First-principles data

- lanthanum diphosphide (space group P21/c, No. 14): r²SCAN hole mass (along b) 0.32 m_e, hole mass (at 26° from [101]) 0.42 m_e, hole mass (at 21° from [10−1]) 2.6 m_e
- Na3Dy2SbTe6 (space group C2/m, No. 12): r2SCAN+rVV10 hole mass (at 7° from a) 0.59 m_e, hole mass (along b) 0.89 m_e, hole mass (at 7° from the normal to the ab plane) 3.1 m_e
- FeGe4P4 (space group P1, No. 1): r²SCAN hole mass (at 18° from [1−11]) 1.2 m_e, hole mass (at 12° from [111]) 2.7 m_e, hole mass (at 11° from [10−1]) 3.3 m_e
- BaHf(PO4)2 (space group P-3, No. 147): r²SCAN hole mass (in the ab plane) 5.4 m_e, hole mass (along c) 7.8 m_e
- potassium copper niobium selenide (KCu2NbSe4) (space group Ama2, No. 40): r2SCAN+rVV10 hole mass (along a) 0.61 m_e, hole mass (along b) 2.1 m_e, hole mass (along c) 2.5 m_e
- magnesium rhodium fluoride (MgRhF5) (space group C2/c, No. 15): r²SCAN hole mass (along c) 2.0 m_e
- Cs4InSbBr12 (space group P4/mmm, No. 123): r2SCAN+rVV10 hole mass (in the ab plane) 1.1 m_e
- intermetallic Ba3GaBi3 (space group Cmce, No. 64): r2SCAN+rVV10 hole mass (along c) 0.23 m_e, hole mass (along b) 0.54 m_e, hole mass (along a) 0.95 m_e
- C24H23NO5S (space group P1, No. 1): r2SCAN+rVV10 hole mass (at 19° from b) 15 m_e, hole mass (at 7° from [1−11]) 26 m_e
- lutetium indium oxide (LuInO3) (space group Pnma, No. 62): r²SCAN hole mass (along a) 0.90 m_e, hole mass (along c) 2.4 m_e, hole mass (along b) 2.6 m_e
- C14H13N3O8 (space group P-1, No. 2): r2SCAN+rVV10 hole mass (at 27° from [110]) 3.0 m_e, hole mass (at 5° from [1−1−1]) 5.0 m_e, hole mass (at 27° from [1−11]) 14 m_e
- NiAl2O4 (space group Imma): r2SCAN+U hole mass (along b) 0.62 m_e, hole mass (along c) 2.9 m_e
- AgGaSeS (space group Cc): r²SCAN hole mass (at 21° from the normal to the bc plane) 0.34 m_e, hole mass (along b) 1.1 m_e, hole mass (at 21° from c) 1.6 m_e
- Bi5Ru2O12 (space group C2/m): r²SCAN hole mass (along c) 1.2 m_e, hole mass (normal to the bc plane) 3.4 m_e, hole mass (along b) 7.9 m_e
- rubidium potassium sodium chloride (Rb2KNaCl4) (space group Imma, No. 74): r2SCAN+rVV10 hole mass (along c) 3.8 m_e, hole mass (along b) 4.0 m_e, hole mass (along a) 4.2 m_e
- C15H10Br2N2O2 (space group P-1, No. 2): r2SCAN+rVV10 hole mass (at 4° from a) 4.0 m_e, hole mass (at 6° from the normal to the ac plane) 16 m_e
- PbMgTeO6 (space group P-31c): r²SCAN hole mass (in the ab plane) 7.6 m_e, hole mass (along c) 3.9 m_e
- AgTeSe (space group P1, No. 1): r2SCAN+rVV10 hole mass (at 17° from the normal to the ab plane) 0.26 m_e, hole mass (at 19° from a) 1.4 m_e, hole mass (at 19° from b) 3.1 m_e
- rubidium thallium chloride (RbTl4Cl5) (space group Immm, No. 71): r2SCAN+rVV10 hole mass (along b) 0.46 m_e, hole mass (along a) 0.71 m_e, hole mass (along c) 12 m_e
- Rb5As2Br2 (space group Cmce): r2SCAN+rVV10 hole mass (along c) 23 m_e, hole mass (along b) 26 m_e
- Se2Br (space group C2/m, No. 12): r2SCAN+rVV10 hole mass (along c) 0.25 m_e, hole mass (along b) 1.4 m_e, hole mass (normal to the bc plane) 1.5 m_e
- Ba3AsOCl (space group P21/m, No. 11): r2SCAN+rVV10 hole mass (along b) 0.75 m_e, hole mass (along a) 6.3 m_e
- Sr2(SeO4)F2 (space group C2/c, No. 15): r²SCAN hole mass (along c) 1.6 m_e, hole mass (along b) 2.9 m_e
- thallium erbium scandium telluride (Tl3Er2ScTe6) (space group C2/m, No. 12): r2SCAN+rVV10 hole mass (normal to the ab plane) 0.14 m_e, hole mass (along a) 0.28 m_e, hole mass (along b) 0.28 m_e
- cesium lithium gallium fluoride (Cs2LiGa3F12) (space group R-3m, No. 166): r²SCAN hole mass (in the ab plane) 14 m_e, hole mass (along c) 7.2 m_e
- EuCm(PO4)2 (space group I-4m2, No. 119): r²SCAN hole mass (in the ab plane) 34 m_e, hole mass (along c) 7.3 m_e
- KBa3NbO6 (space group R-3c): r²SCAN hole mass (in the ab plane) 7.0 m_e, hole mass (along c) 9.7 m_e
- AlPSe4 (space group C2/c, No. 15): r2SCAN+rVV10 hole mass (along b) 1.8 m_e, hole mass (at 19° from the normal to the bc plane) 2.1 m_e, hole mass (at 19° from c) 3.0 m_e
- NiSeO4 (space group C2/c): r2SCAN+U hole mass (at 2° from c) 3.6 m_e, hole mass (along b) 8.1 m_e, hole mass (at 2° from the normal to the bc plane) 14 m_e
- Cs6AuH5 (space group C2/m): r2SCAN+rVV10 hole mass (at 5° from the normal to the ab plane) 0.77 m_e, hole mass (along b) 0.80 m_e, hole mass (at 5° from a) 0.81 m_e
- BaSeCl (space group Immm, No. 71): r2SCAN+rVV10 hole mass (along a) 1.1 m_e, hole mass (along b) 1.1 m_e
- indium sulfide (space group C2/m, No. 12): r2SCAN+rVV10 hole mass (at 12° from [10−1]) 0.85 m_e, hole mass (at 25° from the normal to the ab plane) 3.4 m_e, hole mass (along b) 3.5 m_e